r2SCAN+rVV10 gives the 119Sn Mössbauer spectrum of Ag2CdSnSeS3 in Cm a Sn isomer shift relative to CaSnO3 or SnO2 of 1.48 mm/s, a quadrupole splitting (QS) at the Sn site of 0.06 mm/s, a Vzz(Sn) of -0.69 ×10²¹ V/m² and a ηQ(Sn) of 0.39. r2SCAN+rVV10 predicts that the 119Sn Mössbauer spectrum of Sn2P2Se6 in P21/c has a Sn isomer shift relative to CaSnO3 or SnO2 of 3.80 mm/s, a quadrupole splitting (QS) at the Sn site of 0.60 mm/s, a Vzz(Sn) of -6.99 ×10²¹ V/m² and a ηQ(Sn) of 0.52. r2SCAN+rVV10 predicts that the 119Sn Mössbauer spectrum of BaAg2SnTe3Se in P1 has a Sn isomer shift relative to CaSnO3 or SnO2 of 1.84 mm/s, a quadrupole splitting (QS) at the Sn site of -0.19 mm/s, a Vzz(Sn) of 2.10 ×10²¹ V/m² and a ηQ(Sn) of 0.69. DFT (r2SCAN) predicts that the 119Sn Mössbauer spectrum of La2ScSnO in P4/mmm has a Sn isomer shift relative to CaSnO3 or SnO2 of 1.84 mm/s, a quadrupole splitting (QS) at the Sn site of 0.81 mm/s, a Vzz(Sn) of -9.72 ×10²¹ V/m² and a ηQ(Sn) of 0.00. r2SCAN+rVV10 gives the 119Sn Mössbauer spectrum of Tl3In3SnBr8 in R-3m a Sn isomer shift relative to CaSnO3 or SnO2 of 4.27 mm/s, a quadrupole splitting (QS) at the Sn site of 0.00 mm/s, a Vzz(Sn) of 0.038 ×10²¹ V/m² and a ηQ(Sn) of 0.00. r2SCAN+rVV10 predicts that the 119Sn Mössbauer spectrum of Na3USn2Se6 in C2/m has a Sn isomer shift relative to CaSnO3 or SnO2 of 3.81 mm/s, a quadrupole splitting (QS) at the Sn site of 0.05 mm/s, a Vzz(Sn) of -0.56 ×10²¹ V/m² and a ηQ(Sn) of 0.52. DFT (r2SCAN) predicts that the 119Sn Mössbauer spectrum of InSn in P2_1/m has a Sn isomer shift relative to CaSnO3 or SnO2 of 2.53 mm/s, a quadrupole splitting (QS) at the Sn site of 0.48 mm/s, a Vzz(Sn) of -5.84 ×10²¹ V/m² and a ηQ(Sn) of 0.07.